crystal & space group & case & functional & volume [Å³/atom] \\
\hline
AgInSeS & Pc & 2 + 2 superlattice & MACE-MPA-0 (machine-learned potential) & 27.3 \\